First-principles data

Task: estimate the WC result for a (110) slab of InGaSb₂ [I4̄2d] (t_film = 6.7 Å).
Answer: valence band maximum below the vacuum level 4.59 eV

Q: What does GFN1-xTB (tight binding) give for Al₃InGa₆P₁₀ [P1]?
A: The mixing energy relative to In₂Ga₃P₅ and Al₂Ga₃P₅ in the Imm2 structure is -34.21 meV/atom.